Computed values

According to DD-RSH-CAM, As on Se's site in Ge4Se3S (P-1) (an ordered alloy, on the 2i site with 3 Ge neighbours at a mean 2.57 Å) has a minimum As–Ge interatomic distance in charge state 0 of 2.53 angstrom, an arsenic displacement from the lattice site in the 0 charge state of 0.19 angstrom, a minimum As–Ge interatomic distance in charge state -1 of 2.53 angstrom and an arsenic displacement from the lattice site in the -1 charge state of 0.15 angstrom.